With transition-state theory on PBE0-D3(BJ) on r²SCAN+rVV10 geometries, we obtain for one Ne atom in amorphous SiO2 (remark: not checked against measurements; a learned potential made the glass; uncertain by an order of magnitude or more) a 5-cell median of log₁₀ permeability at 25 °C in the dilute limit, with permeability in mol·m/(m²·s·Pa) of -20.6, a 5-cell median of log₁₀ permeability at 200 °C in the dilute limit, with permeability in mol·m/(m²·s·Pa) of -18.1, a 5-cell median of log₁₀ permeability at 400 °C in the dilute limit, with permeability in mol·m/(m²·s·Pa) of -16.7 and a 5-cell median of log₁₀ permeability at 900 °C in the dilute limit, with permeability in mol·m/(m²·s·Pa) of -15.4.